{"formula": "matlockite-type BaClF", "sg": "P4/nmm, No. 129", "xc": "diffusion Monte Carlo on cohesion (with LDA's fixed nodes)", "cohesive energy E_coh from diffusion quantum Monte Carlo [eV per atom]": 5.006}
{"formula": "(2 1 0) orthorhombic MgSiN2 surface", "sg": "Pna2_1, No. 33", "xc": "DFT (r2SCAN)", "surface energy [J/m2]": 2.2}
{"formula": "half-Heusler ScPtSb", "xc": "the RPA on a second structure type (on r²SCAN's orbitals)", "RPA relative energy of the ZrBeSi-type structure [meV per atom]": 355}
{"formula": "CrReOF5·4H2O", "sg": "P2_1, No. 4", "xc": "r²SCAN+U+rVV10", "mass density [g/cc]": 4.03, "decomposition energy (negative if stable) [meV per atom]": 66}
{"formula": "Ni7(PO4)6", "sg": "P-1, No. 2", "xc": "r²SCAN+U", "remark": "not an altermagnet", "degree of spin polarisation of a current flowing in the best direction [%]": 0.00, "maximal altermagnetic spin-splitting energy [eV]": 0.00, "average altermagnetic spin splitting [eV]": 0.000}
{"formula": "ScB3O6", "sg": "Ibam, No. 72", "xc": "DFT (r2SCAN)", "formation energy from the elements [eV per atom]": -2.9}
{"formula": "ScRuSi", "sg": "Pnma", "xc": "DFT (r2SCAN)", "mass density [g/cc]": 6.04, "decomposition energy (negative if stable) [meV per atom]": 32, "E_coh per atom [eV per atom]": 5.93, "density of states at the Fermi level [per eV per atom]": 0.81}
{"formula": "RbBiS2", "sg": "R-3m, No. 166", "xc": "r²SCAN+rVV10", "formation energy from the elements [eV per atom]": -0.9}